Computed values

r²SCAN+U run on MnCrF6 (P21/c) finished: mass per unit volume = 3.80 g/cm³, energy above the lowest-energy combination of other phases = 3 meV/atom
r2SCAN meta-GGA run on CuO (P42/m, tetragonal) finished: mass per unit volume = 6.61 g/cm³, density of states at the Fermi energy = 0.084 per eV per atom; vs measured: CuO (tenorite, C2/c): density = 6.4 g/cm³
r2SCAN meta-GGA run on PdAuSb4 (P2/m, monoclinic) finished: mass per unit volume = 8.69 g/cm³, energy above the lowest-energy combination of other phases = 8 meV/atom, cohesive energy per atom = 3.15 eV per atom, density of states at the Fermi energy = 0.34 per eV per atom
r²SCAN+rVV10 run on baddeleyite-type NbON (P21/c) finished: mass per unit volume = 6.39 g/cm³, energy above the lowest-energy combination of other phases = -77 meV/atom, cohesive energy per atom = 6.86 eV per atom
r2SCAN meta-GGA run on Sr2RuP (P4/nmm) finished: mass per unit volume = 3.99 g/cm³, energy above the lowest-energy combination of other phases = 103 meV/atom, cohesive energy per atom = 4.01 eV per atom, density of states at the Fermi energy = 0.91 per eV per atom
r2SCAN meta-GGA run on CrNi3 (I4/mmm, tetragonal) finished: mass per unit volume = 8.68 g/cm³, energy above the lowest-energy combination of other phases = 21 meV/atom, cohesive energy per atom = 4.34 eV per atom, density of states at the Fermi energy = 1.15 per eV per atom
r²SCAN+U run on AuVF7 (C2/m, monoclinic) finished: mass per unit volume = 5.22 g/cm³, energy above the lowest-energy combination of other phases = 62 meV/atom
DFT (PBE) run on U2BC (Cmcm, orthorhombic) finished: mass per unit volume = 14.38 g/cm³, energy above the lowest-energy combination of other phases = 120 meV/atom, cohesive energy per atom = 6.89 eV per atom, density of states at the Fermi energy = 1.60 per eV per atom
r²SCAN+rVV10 run on orthorhombic CuGeO3 finished: mass per unit volume = 5.23 g/cm³, cohesive energy per atom = 4.75 eV per atom; vs measured: density = 5.1 g/cm³ (300 K)
r²SCAN+rVV10 run on Zr2Mn4ZnN2 (I4mm, tetragonal) finished: mass per unit volume = 6.89 g/cm³, cohesive energy per atom = 4.97 eV per atom, density of states at the Fermi energy = 0.39 per eV per atom
DFT-LDA run on Ni2Si3 (P-3m1) finished: mass per unit volume = 5.51 g/cm³, density of states at the Fermi energy = 0.46 per eV per atom
r²SCAN+rVV10 run on HfSe4 (C2/c, monoclinic), spin-paired calculation finished: mass per unit volume = 6.40 g/cm³, cohesive energy per atom = 4.35 eV per atom
r2SCAN meta-GGA run on KFeS2 (P21/c, monoclinic) finished: mass per unit volume = 2.68 g/cm³, energy above the lowest-energy combination of other phases = 25 meV/atom, cohesive energy per atom = 3.87 eV per atom; vs measured: KFeS2 (C2/c): density = 2.563 g/cm³
r²SCAN+rVV10 run on ZnIn2S4 (I-4, tetragonal) finished: mass per unit volume = 4.24 g/cm³, energy above the lowest-energy combination of other phases = 30 meV/atom, cohesive energy per atom = 3.56 eV per atom; vs measured: ZnIn2S4 (layered hexagonal): density = 4.38 g/cm³
DFT (PBE) run on CrN (R-3m, rhombohedral) finished: mass per unit volume = 6.78 g/cm³, energy above the lowest-energy combination of other phases = 57 meV/atom, cohesive energy per atom = 5.16 eV per atom, density of states at the Fermi energy = 0.75 per eV per atom; vs measured: CrN (B1, Fm-3m): density = 6.1 g/cm³ (X-ray density); CrN (rock-salt, Fm-3m): cohesive energy = 5.15 eV per atom
r²SCAN+U run on ScMoF6 (R-3, rhombohedral) finished: mass per unit volume = 3.54 g/cm³, energy above the lowest-energy combination of other phases = 0 meV/atom
r2SCAN meta-GGA run on LiPr2S2F3 (Immm) finished: mass per unit volume = 5.21 g/cm³, energy above the lowest-energy combination of other phases = 108 meV/atom
r2SCAN meta-GGA run on YFe3Co2 (Cccm, orthorhombic) finished: mass per unit volume = 7.20 g/cm³, energy above the lowest-energy combination of other phases = 51 meV/atom, cohesive energy per atom = 4.70 eV per atom, density of states at the Fermi energy = 0.60 per eV per atom
r2SCAN meta-GGA run on Sc2ZrCl4 (Cm, monoclinic) finished: mass per unit volume = 3.12 g/cm³, energy above the lowest-energy combination of other phases = 43 meV/atom, cohesive energy per atom = 4.56 eV per atom
r²SCAN+rVV10 run on KPt3Br7 (R3, rhombohedral) finished: mass per unit volume = 6.56 g/cm³, energy above the lowest-energy combination of other phases = 99 meV/atom, cohesive energy per atom = 3.23 eV per atom
DFT (PBE) run on Pd7Al (Fm-3m, cubic) finished: mass per unit volume = 10.63 g/cm³, energy above the lowest-energy combination of other phases = 24 meV/atom, cohesive energy per atom = 4.00 eV per atom, density of states at the Fermi energy = 1.42 per eV per atom
r²SCAN+rVV10 run on TlAlTe2 (P21/c, monoclinic) finished: mass per unit volume = 6.24 g/cm³, energy above the lowest-energy combination of other phases = 40 meV/atom, cohesive energy per atom = 3.29 eV per atom
DFT (PBE) run on SrAg2 (Imma, orthorhombic) finished: mass per unit volume = 6.38 g/cm³, energy above the lowest-energy combination of other phases = -47 meV/atom, cohesive energy per atom = 2.53 eV per atom, density of states at the Fermi energy = 0.356 per eV per atom
r²SCAN+U run on SrNi2O5 (P-1) finished: mass per unit volume = 4.93 g/cm³
r2SCAN meta-GGA run on MgSc2O4 (Cmcm, orthorhombic) finished: mass per unit volume = 3.88 g/cm³, energy above the lowest-energy combination of other phases = 131 meV/atom, cohesive energy per atom = 6.49 eV per atom
r2SCAN meta-GGA run on Ti2Fe4GaAs (P4/mmm) finished: mass per unit volume = 8.15 g/cm³, energy above the lowest-energy combination of other phases = 175 meV/atom, cohesive energy per atom = 4.46 eV per atom
r2SCAN meta-GGA run on MnNi6In (P-6m2, hexagonal) finished: mass per unit volume = 9.03 g/cm³, energy above the lowest-energy combination of other phases = 81 meV/atom, cohesive energy per atom = 4.27 eV per atom, density of states at the Fermi energy = 0.76 per eV per atom
r2SCAN meta-GGA run on Zr6RuSb2 (P-62m) finished: mass per unit volume = 7.56 g/cm³, energy above the lowest-energy combination of other phases = 7 meV/atom, cohesive energy per atom = 5.72 eV per atom, density of states at the Fermi energy = 0.96 per eV per atom
r2SCAN meta-GGA run on Pt3Sb2Se2 (C2/m, monoclinic) finished: mass per unit volume = 10.72 g/cm³, energy above the lowest-energy combination of other phases = 107 meV/atom, cohesive energy per atom = 4.21 eV per atom, density of states at the Fermi energy = 0.29 per eV per atom
r²SCAN+rVV10 run on Tl2PbSnS4 (I-42m, tetragonal) finished: mass per unit volume = 6.73 g/cm³, energy above the lowest-energy combination of other phases = 42 meV/atom, cohesive energy per atom = 3.46 eV per atom
r2SCAN meta-GGA run on Sm4MgCu (F-43m, cubic) finished: mass per unit volume = 6.67 g/cm³, energy above the lowest-energy combination of other phases = 10 meV/atom, density of states at the Fermi energy = 0.94 per eV per atom
r2SCAN meta-GGA run on Ta2WSiC (Cmcm, orthorhombic) finished: mass per unit volume = 14.09 g/cm³, energy above the lowest-energy combination of other phases = 99 meV/atom, cohesive energy per atom = 7.68 eV per atom, density of states at the Fermi energy = 0.48 per eV per atom